Simulation summary

entrance-channel complex of the gas-phase WH3Cl3 + AlH3 → WH4Cl2 + AlH2Cl exchange reaction, singlet
functional: ωB97X-D3(BJ)
Al–Cl distance (bond formed in the reaction): 3.37 Å
bond order (Mayer) of the Al–Cl bond formed on going from reactants to products: 0.03